| Compound | Symmetry | System | Theory | Remark | Result |
|---|---|---|---|---|---|
| Ba-substituted Pbca HfO2 (antipolar orthorhombic), Ba/(all cations) = 3.12%, compensating O vacancy site fraction = 1.56% | - | Hf31BaO63 SQS supercell, one configuration, matched to the polar phase's (001) plane at 0% biaxial strain, own lowest-energy orientation | HSE06 on r2SCAN+rVV10 geometries | not checked against measurements | calculated band gap (counting any defect levels) 5.8 eV |
| bare Mo(110) | - | tricarbonyl(trimethylenemethane)ruthenium adsorbed on a full inhibitor layer of ethanol (bound by EtOH → C2H5O* + ½ H2; 5.9 per nm²), less one molecule per cell,, 1.54 nm² cell, gas at 10 Pa | transition-state theory on rev-vdW-DF2//r2SCAN+rVV10 | not checked against measurements; it binds more strongly between the inhibitors; the reference layer relaxed to a lower form; with estimated vibrations | log10 of the equilibrium fractional coverage by the intact molecule, ignoring reactions (250 °C) -13.1 |
| CH3Cl(ads) on the mixed Ni–Si termination of NiSi(010) (unit cell edges b < a < c) | - | - | optB88-vdW//rev-vdW-DF2 | the same calculation in rev-vdW-DF2 missed its lab check on binding energies | harmonic free energy of adsorption at 10 Pa (200 °C) 0.66 eV; harmonic free energy of adsorption at 10 Pa (300 °C) 0.87 eV; harmonic free energy of adsorption at 10 Pa (400 °C) 1.08 eV |
| L12 Ag3In | - | - | PBEsol | not checked against measurements | product ρλ of resistivity and mean free path (constant mean free path) 9.00 ×10⁻¹⁶ Ω m² |
| molybdenum silicide (MoSi2) | #139 | C11b crystal, stretched in the [101] direction, cell otherwise free to relax | r²SCAN | past the first instability in r2SCAN | transverse strain (perpendicular to the load and to [010], at 12.5% tensile strain) -1.2 %; transverse strain (perpendicular to the load and to [010], at 15% tensile strain) -1.5 %; transverse strain (perpendicular to the load and to [010], at 17.5% tensile strain) -1.6 % |
| c-AsB | - | P interstitial, defect charge of -1 | r²SCAN | - | distance from P to As (the 2nd nearest As) 2.63 Å; stretching force constant between P and As (the 2nd nearest As) 3.2 eV/Å²; distance from P to As (the 3rd nearest As) 2.70 Å; stretching force constant between P and As (the 3rd nearest As) 3.3 eV/Å² |
| an interstitial H2 molecule in amorphous In-Zn oxide (In:Zn = 2:1) | - | - | r²SCAN | a learned potential made the glass; not checked against measurements; only 4 of 8 sites gave a value | standard deviation over sites beside voids of the lowest single-hop barrier (charge 0, from one H on metal and a hydroxyl to H2) 0.30 eV; standard deviation over sites beside voids of the lowest single-hop barrier (charge 0, from H2 to one H on metal and a hydroxyl) 0.14 eV; standard deviation over sites beside voids of the lowest single-hop barrier (charge 0, H2 moves to another place) 0.31 eV |
| ethanethiol on the clean Cu(111) surface | - | molecular adsorption, coverage 1.14 nm⁻² | rev-vdW-DF2 | - | shortest bond from adsorbate S to surface Cu 2.36 Å |